Calculated properties

gaseous Si(NMe2)(OH), name: (dimethylamido)(hydroxo)silicon by G0W0@ωB97X-D3(BJ)//ωB97X-D3(BJ) → binding energy of occupied level 1 counted down from the HOMO, degenerate levels counted once 8.9 eV, binding energy of occupied level 2 counted down from the HOMO, degenerate levels counted once 9.2 eV, binding energy of occupied level 3 counted down from the HOMO, degenerate levels counted once 12.6 eV, binding energy of occupied level 4 counted down from the HOMO, degenerate levels counted once 12.8 eV, binding energy of occupied level 5 counted down from the HOMO, degenerate levels counted once 13.4 eV, binding energy of occupied level 6 counted down from the HOMO, degenerate levels counted once 14.1 eV
gaseous Si(O)H2, name: dihydridooxosilicon by G0W0@ωB97X-D3(BJ)//ωB97X-D3(BJ) → binding energy of occupied level 1 counted down from the HOMO, degenerate levels counted once 11.1 eV, binding energy of occupied level 2 counted down from the HOMO, degenerate levels counted once 11.8 eV, binding energy of occupied level 3 counted down from the HOMO, degenerate levels counted once 12.9 eV, binding energy of occupied level 4 counted down from the HOMO, degenerate levels counted once 14.4 eV, binding energy of occupied level 5 counted down from the HOMO, degenerate levels counted once 18.1 eV
gaseous IrMe(CO)3, name: tricarbonyl(methyl)iridium by G0W0@ωB97X-D3(BJ)//ωB97X-D3(BJ) (remark: not checked against measurements) → binding energy of occupied level 1 counted down from the HOMO, degenerate levels counted once 8.4 eV, binding energy of occupied level 2 counted down from the HOMO, degenerate levels counted once 9.0 eV, binding energy of occupied level 3 counted down from the HOMO, degenerate levels counted once 9.7 eV, binding energy of occupied level 4 counted down from the HOMO, degenerate levels counted once 10.1 eV, binding energy of occupied level 5 counted down from the HOMO, degenerate levels counted once 10.4 eV, binding energy of occupied level 6 counted down from the HOMO, degenerate levels counted once 13.4 eV
gaseous GeHEt, name: ethylhydridogermanium by G0W0@ωB97X-D3(BJ)//ωB97X-D3(BJ) → binding energy of occupied level 1 counted down from the HOMO, degenerate levels counted once 8.7 eV, binding energy of occupied level 2 counted down from the HOMO, degenerate levels counted once 10.6 eV, binding energy of occupied level 3 counted down from the HOMO, degenerate levels counted once 12.7 eV, binding energy of occupied level 4 counted down from the HOMO, degenerate levels counted once 13.1 eV, binding energy of occupied level 5 counted down from the HOMO, degenerate levels counted once 14.5 eV, binding energy of occupied level 6 counted down from the HOMO, degenerate levels counted once 15.4 eV
gaseous Se(OH)(OMe), name: hydroxo(methoxo)selenium by G0W0@ωB97X-D3(BJ)//ωB97X-D3(BJ) → binding energy of occupied level 1 counted down from the HOMO, degenerate levels counted once 8.9 eV, binding energy of occupied level 2 counted down from the HOMO, degenerate levels counted once 11.1 eV, binding energy of occupied level 3 counted down from the HOMO, degenerate levels counted once 11.7 eV, binding energy of occupied level 4 counted down from the HOMO, degenerate levels counted once 13.1 eV, binding energy of occupied level 5 counted down from the HOMO, degenerate levels counted once 13.8 eV, binding energy of occupied level 6 counted down from the HOMO, degenerate levels counted once 15.2 eV
gaseous ScCp2Br, name: bromobis(cyclopentadienyl)scandium by G0W0@ωB97X-D3(BJ)//ωB97X-D3(BJ) (remark: not checked against measurements) → binding energy of occupied level 1 counted down from the HOMO, degenerate levels counted once 8.3 eV, binding energy of occupied level 2 counted down from the HOMO, degenerate levels counted once 9.2 eV, binding energy of occupied level 3 counted down from the HOMO, degenerate levels counted once 9.4 eV, binding energy of occupied level 4 counted down from the HOMO, degenerate levels counted once 9.6 eV, binding energy of occupied level 5 counted down from the HOMO, degenerate levels counted once 9.9 eV, binding energy of occupied level 6 counted down from the HOMO, degenerate levels counted once 10.2 eV
gaseous Rh(allyl)2, name: bis(allyl)rhodium by G0W0@ωB97X-D3(BJ)//ωB97X-D3(BJ) (remark: not checked against measurements) → binding energy of occupied level 1 counted down from the HOMO, degenerate levels counted once 7.4 eV, binding energy of occupied level 2 counted down from the HOMO, degenerate levels counted once 7.6 eV, binding energy of occupied level 3 counted down from the HOMO, degenerate levels counted once 8.0 eV, binding energy of occupied level 4 counted down from the HOMO, degenerate levels counted once 8.3 eV, binding energy of occupied level 5 counted down from the HOMO, degenerate levels counted once 8.3 eV, binding energy of occupied level 6 counted down from the HOMO, degenerate levels counted once 8.8 eV
gaseous AlCp, name: (cyclopentadienyl)aluminium by G0W0@ωB97X-D3(BJ)//ωB97X-D3(BJ) → binding energy of occupied level 1 counted down from the HOMO, degenerate levels counted once 8.1 eV